Calculated properties

Crystal & Case & Theory & Remark & Result \\
\hline
aqueous-phase conversion of [Hf(C$_{3}$H$_{2}$O$_{4}$)(OH)$_{4}$]²⁻ to [Hf(C$_{3}$H$_{2}$O$_{4}$)$_{2}$(OH)$_{2}$]²⁻ with uptake of one C$_{3}$H$_{4}$O$_{4}$ and release of 2 H$_{2}$O & ligand, in any protonation state: malonate & ωB97M-V/SMD//B3LYP-D4 with 12 explicit outer waters & not checked against measurements, and ωB97M-V/SMD's mean absolute error on binding constants is 2.5 log units & decadic logarithm of K$_{eq}$ at 25 °C 9.3; Δ$_{r}$G⦵(25 °C) -52.9 kJ mol⁻¹ \\
complexation reaction [Hf(OH)$_{4}$(H$_{2}$O)$_{2}$] + C$_{7}$H$_{6}$O$_{2}$ ⇌ [Hf(C$_{7}$H$_{5}$O$_{2}$)(OH)$_{3}$(H$_{2}$O)$_{2}$] + H$_{2}$O in aqueous medium & ligand, in any protonation state: benzoate & r2SCAN-D4/SMD//B3LYP-D4 with no outer waters & not checked against measurements, and ωB97M-V/SMD's mean absolute error on binding constants is 9.3 log units & decadic logarithm of K$_{eq}$ at 25 °C 4.4 \\
aqueous-phase conversion of [TiO(OH)$_{4}$]²⁻ to [Ti(C$_{4}$H$_{3}$O$_{5}$)(OH)$_{3}$]²⁻ with uptake of one C$_{4}$H$_{6}$O$_{5}$ and release of 2 H$_{2}$O & ligand, in any protonation state: L-malate & PBE0-D3(BJ)/SMD//B3LYP-D4 with 12 explicit outer waters & not checked against measurements, and ωB97M-V/SMD's mean absolute error on binding constants is 2.5 log units & decadic logarithm of K$_{eq}$ at 25 °C 16.1 \\
reaction of [WO(OH)₃(H₂O)₂] with C₂H₄O₂ in water to give [WO(C₂H₃O₂)(OH)₂(H₂O)₂] and H₂O & ligand, in any protonation state: acetate & ωB97M-V/SMD//B3LYP-D4 with no outer waters & not checked against measurements, and ωB97M-V/SMD's mean absolute error on binding constants is 9.3 log units & decadic logarithm of K$_{eq}$ at 25 °C 2.9; Δ$_{r}$G⦵(25 °C) -16.7 kJ mol⁻¹ \\
uptake of one C$_{3}$H$_{4}$O$_{4}$ molecule by [Pt(OH)$_{4}$(H$_{2}$O)$_{2}$](aq) to produce [Pt(C$_{3}$H$_{2}$O$_{4}$)(OH)$_{2}$(H$_{2}$O)$_{2}$](aq) with loss of 2 H$_{2}$O & ligand, in any protonation state: malonate & LC-ωPBE-D3(BJ)/SMD//B3LYP-D4 with no outer waters & not checked against measurements, and ωB97M-V/SMD's mean absolute error on binding constants is 9.3 log units & decadic logarithm of K$_{eq}$ at 25 °C 10.5 \\
the aqueous equilibrium [NbO(C3H2O4)(OH)(H2O)2] + C3H4O4 ⇌ [NbO(C3H2O4)(C3H3O4)(H2O)2] + H2O & ligand, in any protonation state: malonate & ωB97M-V/SMD//B3LYP-D4 with 12 explicit outer waters & not checked against measurements, and ωB97M-V/SMD's mean absolute error on binding constants is 2.5 log units & decadic logarithm of K$_{eq}$ at 25 °C 0.7; Δ$_{r}$G⦵(25 °C) -4.2 kJ mol⁻¹ \\
complexation reaction [TeO(OH)$_{2}$(H$_{2}$O)$_{2}$] + H$_{4}$SiO$_{4}$ ⇌ [Te(H$_{3}$SiO$_{4}$)(OH)$_{3}$(H$_{2}$O)] + H$_{2}$O in aqueous medium & ligand, in any protonation state: silicate & r2SCAN-D4/SMD//B3LYP-D4 with 12 explicit outer waters & not checked against measurements, and ωB97M-V/SMD's mean absolute error on binding constants is 2.5 log units & decadic logarithm of K$_{eq}$ at 25 °C -1.9 \\
aqueous-phase conversion of [Si(C$_{3}$H$_{2}$O$_{4}$)(OH)$_{4}$]²⁻ to [Si(C$_{3}$H$_{2}$O$_{4}$)$_{2}$(OH)$_{2}$]²⁻ with uptake of one C$_{3}$H$_{4}$O$_{4}$ and release of 2 H$_{2}$O & ligand, in any protonation state: malonate & DLPNO-CCSD(T)/CBS//B3LYP-D4 plus ωB97M-V/SMD solvation with no outer waters & not checked against measurements, and ωB97M-V/SMD's mean absolute error on binding constants is 9.3 log units & decadic logarithm of K$_{eq}$ at 25 °C 6.0 \\
complexation reaction [Ru(OH)$_{4}$(H$_{2}$O)$_{2}$] + H$_{3}$PO$_{4}$ ⇌ [Ru(H$_{2}$PO$_{4}$)(OH)$_{3}$(H$_{2}$O)$_{2}$] + H$_{2}$O in aqueous medium & ligand, in any protonation state: phosphate & ωB97M-V/SMD//B3LYP-D4 with no outer waters & not checked against measurements, and ωB97M-V/SMD's mean absolute error on binding constants is 9.3 log units & decadic logarithm of K$_{eq}$ at 25 °C 8.7; Δ$_{r}$G⦵(25 °C) -49.4 kJ mol⁻¹ \\
[Hf(OH)$_{2}$(H$_{2}$O)$_{6}$]²⁺ + C$_{6}$H$_{6}$O$_{3}$ = [Hf(C$_{6}$H$_{5}$O$_{3}$)(OH)(H$_{2}$O)$_{4}$]²⁺ + 3 H$_{2}$O (aqueous) & ligand, in any protonation state: maltolate & r2SCAN-D4/SMD//B3LYP-D4 with 12 explicit outer waters & not checked against measurements, and ωB97M-V/SMD's mean absolute error on binding constants is 2.5 log units & decadic logarithm of K$_{eq}$ at 25 °C 11.2 \\
the aqueous equilibrium [Mo(OH)4(H2O)2] + C2H5NO2 ⇌ [Mo(C2H4NO2)(OH)3(H2O)] + 2 H2O & ligand, in any protonation state: glycinate & r2SCAN-D4/SMD//B3LYP-D4 with no outer waters & not checked against measurements, and ωB97M-V/SMD's mean absolute error on binding constants is 9.3 log units & decadic logarithm of K$_{eq}$ at 25 °C 7.9 \\
reaction [SiO(OH)$_{3}$]⁻ + C$_{6}$H$_{6}$O ⇌ [SiO(C$_{6}$H$_{5}$O)(OH)$_{2}$]⁻ + H$_{2}$O in aqueous solution & ligand, in any protonation state: phenolate & ωB97M-V/C-PCM//B3LYP-D4 with no outer waters & not checked against measurements, and ωB97M-V/SMD's mean absolute error on binding constants is 9.3 log units & decadic logarithm of K$_{eq}$ at 25 °C -2.2 \\
aqueous-phase association [MoO(OH)$_{3}$(H$_{2}$O)] + NH$_{2}$OH ⇌ [MoO(NH$_{2}$OH)(OH)$_{3}$(H$_{2}$O)] & ligand, in any protonation state: hydroxylamine & PBE0-D3(BJ)/SMD//B3LYP-D4 with 12 explicit outer waters & not checked against measurements, and ωB97M-V/SMD's mean absolute error on binding constants is 2.5 log units & decadic logarithm of K$_{eq}$ at 25 °C 3.9 \\
the aqueous equilibrium [Zr(H2PO4)(OH)(H2O)6]²⁺ + H3PO4 ⇌ [Zr(H2PO4)2(H2O)6]²⁺ + H2O & ligand, in any protonation state: phosphate & ωB97M-V/C-PCM//B3LYP-D4 with no outer waters & not checked against measurements, and ωB97M-V/SMD's mean absolute error on binding constants is 9.3 log units & decadic logarithm of K$_{eq}$ at 25 °C 10.2 \\
the aqueous equilibrium [Sb(H3SiO4)(OH)2] + H4SiO4 ⇌ [Sb(H3SiO4)2(OH)(H2O)] & ligand, in any protonation state: silicate & ωB97M-V/C-PCM//B3LYP-D4 with no outer waters & not checked against measurements, and ωB97M-V/SMD's mean absolute error on binding constants is 9.3 log units & decadic logarithm of K$_{eq}$ at 25 °C 1.6 \\
reaction [TaO(OH)$_{4}$(H$_{2}$O)]⁻(aq) + C$_{4}$H$_{6}$O$_{5}$(aq) ⇌ [Ta(C$_{4}$H$_{3}$O$_{5}$)(OH)$_{3}$]⁻(aq) + 3 H$_{2}$O & ligand, in any protonation state: L-malate & ωB97M-V/SMD//B3LYP-D4 with 12 explicit outer waters plus a DLPNO-CCSD(T) correction found without them & not checked against measurements, and ωB97M-V/SMD's mean absolute error on binding constants is 2.5 log units & decadic logarithm of K$_{eq}$ at 25 °C 9.7 \\
complex formation in water (C$_{2}$H$_{6}$O$_{2}$ + [WO$_{4}$]²⁻ → [WO$_{3}$(C$_{2}$H$_{4}$O$_{2}$)(H$_{2}$O)]²⁻) & ligand, in any protonation state: ethylene glycol & LC-ωPBE-D3(BJ)/SMD//B3LYP-D4 with no outer waters & not checked against measurements, and ωB97M-V/SMD's mean absolute error on binding constants is 9.3 log units & decadic logarithm of K$_{eq}$ at 25 °C -6.8 \\
complexation reaction [Pt(OH)$_{4}$(H$_{2}$O)$_{2}$] + C$_{5}$H$_{8}$O$_{2}$ ⇌ [Pt(C$_{5}$H$_{7}$O$_{2}$)(OH)$_{3}$(H$_{2}$O)$_{2}$] + H$_{2}$O in aqueous medium & ligand, in any protonation state: acetylacetonate & PBE0-D3(BJ)/SMD//B3LYP-D4 with 12 explicit outer waters & not checked against measurements, and ωB97M-V/SMD's mean absolute error on binding constants is 2.5 log units & decadic logarithm of K$_{eq}$ at 25 °C 8.8 \\
complex formation in water (H$_{3}$PO$_{4}$ + [Ge(HPO$_{4}$)(OH)$_{4}$]²⁻ → [Ge(HPO$_{4}$)(H$_{2}$PO$_{4}$)(OH)$_{3}$(H$_{2}$O)]²⁻) & ligand, in any protonation state: phosphate & r2SCAN-D4/SMD//B3LYP-D4 with 12 explicit outer waters & not checked against measurements, and ωB97M-V/SMD's mean absolute error on binding constants is 2.5 log units & decadic logarithm of K$_{eq}$ at 25 °C 5.3 \\
complex formation in water (C$_{6}$H$_{6}$O$_{3}$ + [WO$_{4}$]²⁻ → [WO$_{3}$(C$_{6}$H$_{5}$O$_{3}$)(OH)]²⁻) & ligand, in any protonation state: maltolate & ωB97M-V/SMD//B3LYP-D4 with no outer waters & not checked against measurements, and ωB97M-V/SMD's mean absolute error on binding constants is 9.3 log units & decadic logarithm of K$_{eq}$ at 25 °C -2.6; Δ$_{r}$G⦵(25 °C) 14.7 kJ mol⁻¹ \\
aqueous-phase conversion of [Si(C$_{2}$O$_{4}$)$_{2}$(OH)$_{2}$]²⁻ to [Si(C$_{2}$O$_{4}$)$_{3}$]²⁻ with uptake of one C$_{2}$H$_{2}$O$_{4}$ and release of 2 H$_{2}$O & ligand, in any protonation state: oxalate & LC-ωPBE-D3(BJ)/SMD//B3LYP-D4 with no outer waters & not checked against measurements, and ωB97M-V/SMD's mean absolute error on binding constants is 9.3 log units & decadic logarithm of K$_{eq}$ at 25 °C 11.1 \\
complexation reaction [As(H$_{2}$PO$_{4}$)(OH)$_{2}$] + H$_{3}$PO$_{4}$ ⇌ [As(H$_{2}$PO$_{4}$)$_{2}$(OH)] + H$_{2}$O in aqueous medium & ligand, in any protonation state: phosphate & ωB97M-V/SMD//B3LYP-D4 with no outer waters & not checked against measurements, and ωB97M-V/SMD's mean absolute error on binding constants is 9.3 log units & decadic logarithm of K$_{eq}$ at 25 °C 0.5; Δ$_{r}$G⦵(25 °C) -2.9 kJ mol⁻¹ \\
complexation reaction [Ti(C$_{2}$O$_{4}$)(OH)$_{2}$(H$_{2}$O)$_{2}$] + C$_{2}$H$_{2}$O$_{4}$ ⇌ [Ti(C$_{2}$O$_{4}$)$_{2}$(H$_{2}$O)$_{3}$] + H$_{2}$O in aqueous medium & ligand, in any protonation state: oxalate & LC-ωPBE-D3(BJ)/SMD//B3LYP-D4 with no outer waters & not checked against measurements, and ωB97M-V/SMD's mean absolute error on binding constants is 9.3 log units & decadic logarithm of K$_{eq}$ at 25 °C -2.7 \\
complex formation in water (C$_{7}$H$_{6}$O$_{3}$ + [WO$_{4}$]²⁻ → [WO$_{2}$(C$_{7}$H$_{4}$O$_{3}$)(OH)$_{2}$]²⁻) & ligand, in any protonation state: salicylate & ωB97M-V/SMD//B3LYP-D4 with 12 explicit outer waters plus a DLPNO-CCSD(T) correction found without them & not checked against measurements, and ωB97M-V/SMD's mean absolute error on binding constants is 2.5 log units & decadic logarithm of K$_{eq}$ at 25 °C 5.8 \\